Simulation summary

TiO2 (anatase), (100)-oriented surface, slab thickness = 7.6 Å | Buckingham (force field) | surface formation energy 1.67 J m-2; vs experiment: TiO2 (anatase, I41/amd): mean surface energy 0.74 J/m² (anhydrous surface)
SnPb2Mg3Se6(010) (space group #12), slab thickness = 18.5 Å | MACE-MPA-0 (machine-learned potential) | surface formation energy 0.32 J m-2
RbLiO(11-20) (space group #194), slab thickness = 3.4 Å | PBE+D3(BJ) (remark: doubtful: it includes the strain energy of another functional's geometry) | surface formation energy 0.40 J m-2
D03 Fe3Al(110), slab thickness = 4.0 Å | r²SCAN (remark: doubtful: it includes the strain energy of another functional's geometry) | surface formation energy 2.17 J m-2
α-Ti(10-10), slab thickness = 15.1 Å | DFT-LDA (remark: doubtful: it includes the strain energy of another functional's geometry) | surface formation energy 2.33 J m-2; vs experiment: Ti (P63/mmc): mean surface energy 1.7 J/m²
ScGaAl2N4 (space group Cm), (010) surface, 6.5 Å film | GGA-PBE | surface formation energy 1.55 J m-2
KAlF4(100) (space group #119), slab thickness = 14.6 Å | PBE+D3(BJ) | surface formation energy 0.34 J m-2
monoclinic ZrO2(001) (space group #14), slab thickness = 5.2 Å | GGA-PBE (remark: doubtful: it includes the strain energy of another functional's geometry) | surface formation energy 1.05 J m-2; vs experiment: ZrO2 (monoclinic, P21/c): mean surface energy 1.9 J/m² (surface enthalpy, derived from calorimetric data)
NaGeN(11-20) (space group #186), slab thickness = 7.8 Å | PBE+D3 (remark: doubtful: it includes the strain energy of another functional's geometry) | surface formation energy 1.01 J m-2
HfTiSi4 (space group F222), (110) surface, 8.4 Å film | PET-OMat-S (machine-learned potential) | surface formation energy 1.94 J m-2
wurtzite BN(11-20), slab thickness = 8.9 Å | DFT-LDA (remark: doubtful: it includes the strain energy of another functional's geometry) | surface formation energy 2.73 J m-2
CoWP (space group Pnma), (010) surface, 3.8 Å film | DFT-LDA (remark: doubtful: it includes the strain energy of another functional's geometry) | surface formation energy 2.95 J m-2
NaFeF3(110) (space group #63), slab thickness = 6.0 Å | r2SCAN+rVV10 (remark: doubtful: it includes the strain energy of another functional's geometry) | surface formation energy 0.57 J m-2
TaNbN(100) (space group #129), slab thickness = 6.3 Å | PET-OMat-S (machine-learned potential) | surface formation energy 2.12 J m-2
TlTaS3(010) (space group #62), slab thickness = 5.2 Å | r²SCAN | surface formation energy 0.40 J m-2
V2HfSi (space group Fm-3m), (110) surface, 4.3 Å film | MACE-MPA-0 (machine-learned potential) | surface formation energy 1.62 J m-2
tetragonal CrB (space group I41/amd), (110) surface, 4.1 Å film | revPBE (remark: doubtful) | surface formation energy 2.89 J m-2
TlInBi2(100) (space group #51), slab thickness = 9.7 Å | revPBE (remark: doubtful: it includes the strain energy of another functional's geometry) | surface formation energy 0.16 J m-2
β-Si3N4(0001), slab thickness = 7.3 Å | DFT-LDA (remark: doubtful: it includes the strain energy of another functional's geometry) | surface formation energy 3.20 J m-2; vs experiment: Si3N4 (phase not stated): mean surface energy 1.8 J/m² (clean powder surface)
Ta2NbAl9(100) (space group #12), slab thickness = 4.2 Å | SevenNet-0 (machine-learned potential) | surface formation energy 1.80 J m-2
TaWC(11-20) (space group #156), slab thickness = 7.7 Å | PET-MAD-S 1.6 (machine-learned potential) | surface formation energy 3.81 J m-2
TiMo2S4(010) (space group #12), slab thickness = 4.7 Å | r²SCAN | surface formation energy 0.96 J m-2
CaWO4 (space group I41/a), (001) surface, 8.6 Å film | SCAN (remark: doubtful: it includes the strain energy of another functional's geometry) | surface formation energy 0.63 J m-2
ordered GaP0.5As0.5(11-20) (space group #156), slab thickness = 7.8 Å | PET-MAD-S 1.6+D3(BJ) (machine-learned potential) | surface formation energy 0.82 J m-2
NbP(110) (space group #109), slab thickness = 3.5 Å | WC (remark: doubtful: it includes the strain energy of another functional's geometry) | surface formation energy 2.36 J m-2
L10 NiFe(101) (space group #123), slab thickness = 12.3 Å | PET-OMat-S (machine-learned potential) | surface formation energy 2.15 J m-2
PdIr(10-11) (space group #166), slab thickness = 4.7 Å | RPBE (remark: doubtful: it includes the strain energy of another functional's geometry) | surface formation energy 1.96 J m-2
rock-salt ScP(110), slab thickness = 11.3 Å | MACE-MPA-0 (machine-learned potential) | surface formation energy 1.52 J m-2
CoNi4(001) (space group #12), slab thickness = 5.2 Å | PET-OMat-S (machine-learned potential) | surface formation energy 2.44 J m-2
WTiN2(11-20) (space group #164), slab thickness = 8.6 Å | SevenNet-0 (machine-learned potential) | surface formation energy 1.68 J m-2
wurtzite ZnS (space group P63mc), (10-10) surface, 9.8 Å film | Stillinger-Weber (force field) | surface formation energy 1.03 J m-2
Sc2AlN3(010) (space group #71), slab thickness = 8.9 Å | GGA-PBEsol (remark: doubtful: it includes the strain energy of another functional's geometry) | surface formation energy 1.22 J m-2